r2SCAN predicts that LaHf15N8 (space group Imm2, #44) has a ΔH_f of -1.25 eV/atom.
r2SCAN predicts that Y2IrO6 (space group P321) has a ΔH_f of -2.50 eV/atom.
r2SCAN predicts that SrMgPt (space group Pnma, #62) has a ΔH_f of -0.80 eV/atom.
r2SCAN predicts that LuRh3B2 (space group P6/mmm) has a ΔH_f of -0.76 eV/atom.
r2SCAN predicts that Sc3IrC4 (space group C2/m, #12) has a ΔH_f of -0.63 eV/atom.
HSE06 gives BaCoO2 (space group P3_121, #152) a ΔH_f of -2.08 eV/atom.
HSEsol gives Tl24Zn7SnCl40 (space group I-4m2, #119) a ΔH_f of -1.12 eV/atom.
r²SCAN+rVV10 predicts that SrBe2N2 (space group I4/mcm, #140) has a ΔH_f of -1.27 eV/atom.
r2SCAN predicts that CeMg2Rh (space group Cmcm, #63) (no spin) has a ΔH_f of -0.42 eV/atom.
r²SCAN+rVV10 predicts that CuAuGa2Te2Se2 (space group C2, #5) has a ΔH_f of -0.34 eV/atom.
r²SCAN+rVV10 predicts that Sc6Ru7Ga16 (space group Fm-3m, #225) has a ΔH_f of -0.56 eV/atom.
r2SCAN predicts that V2Mn3Ga (space group P-3m1, #164) has a ΔH_f of -0.29 eV/atom.
r2SCAN gives Ta4GaB (space group Cmcm) a ΔH_f of -0.34 eV/atom.
r²SCAN+rVV10 gives lanthanum tantalum oxynitride (space group Fmmm, #69) a ΔH_f of -2.27 eV/atom.
r²SCAN+rVV10 predicts that Zn2SnSiP4 (space group I-4, #82) has a ΔH_f of -0.32 eV/atom.
HSE06 gives BaSrLa4O8 (space group Pmc2_1, #26) a ΔH_f of -3.25 eV/atom.
r2SCAN gives Sr5Cu2N4 (space group P4/ncc, #130) a ΔH_f of -0.62 eV/atom.
r2SCAN predicts that Sc2Co2Al (space group Immm) has a ΔH_f of -0.37 eV/atom.
r2SCAN gives Dy2MnIr3 (space group P6_3/mmc, #194) a ΔH_f of -0.85 eV/atom.
rev-vdW-DF2 gives antimony(V) fluoride (space group C2/c, #15) a ΔH_f of -2.22 eV/atom.
HSEsol predicts that CsGaP (space group C2/m) has a ΔH_f of -0.45 eV/atom.
r²SCAN+D4 predicts that Bi3Sb (space group R3m, #160) has a ΔH_f of 0.00 eV/atom.
r²SCAN+rVV10 predicts that HfZr2O (space group Pnna, #52) has a ΔH_f of -1.52 eV/atom.
r2SCAN predicts that PtZnBi (space group F-43m, #216) has a ΔH_f of -0.29 eV/atom.
r2SCAN predicts that ordered Hf0.25Ti0.75N (space group Cmmm, #65) has a ΔH_f of -1.91 eV/atom.
r2SCAN gives FeV16Si7O56 (space group P-1) a ΔH_f of -2.52 eV/atom.
r2SCAN predicts that Rb2AgIn7 (space group P4mm, #99) has a ΔH_f of -0.19 eV/atom.
HSEsol predicts that Ba2TiSe4 (space group P2_1/m, #11) has a ΔH_f of -1.91 eV/atom.
r²SCAN+rVV10 gives TlAgO2 (space group R-3m, #166) a ΔH_f of -0.58 eV/atom.
r2SCAN predicts that Ti2AsTe2 (space group R-3m) has a ΔH_f of -0.92 eV/atom.
r2SCAN predicts that LuAgSb2 (space group P4/nmm, #129) has a ΔH_f of -0.57 eV/atom.
r²SCAN+U predicts that layered lithium chromite (space group R-3m, #166) has a ΔH_f of -2.41 eV/atom.